Simulation summary

ordered Ge0.5Sn0.5O2 (Cmmm), -1.5% strain applied along the [010] axis by DFT (PBEsol) -> longest Sn bond length in the first coordination shell 2.048 Å, mean ε_trans 0.149 %
Mn5FeSn2 (Amm2), +1% strain applied along the [010] axis by DFT (PBEsol) -> longest Sn bond length in the first coordination shell 2.719 Å, mean ε_trans -0.282 %
WSnS2Te2 (Imm2), -0.5% biaxial strain in the (100) plane by DFT (PBEsol) -> longest Sn bond length in the first coordination shell 3.077 Å, out-of-plane strain normal to (100) 0.174 %
SnCd3Se2Te2 (C2/m), +1% biaxial strain in the (001) plane by DFT (PBEsol) -> longest Sn bond length in the first coordination shell 3.082 Å, out-of-plane strain normal to (001) -0.788 %
ordered Sn0.5Si0.5O2 (Pnc2) by DFT (PBE) -> longest Sn bond length in the first coordination shell 2.128 Å
SnSi5C6 (Cm), -1.2% biaxial strain in the (001) plane by r2SCAN meta-GGA -> longest Sn bond length in the first coordination shell 2.124 Å, out-of-plane strain normal to (001) 0.559 %
Ag2InSn (Cmmm), -2% biaxial strain parallel to (010) by r2SCAN meta-GGA -> longest Sn bond length in the first coordination shell 3.092 Å, out-of-plane strain normal to (010) 1.834 %
ordered Sn0.5Ge0.3Si0.2 (Cm), +1% biaxial strain parallel to (001) by DFT (PBE) -> longest Sn bond length in the first coordination shell 2.870 Å, out-of-plane strain normal to (001) -0.673 %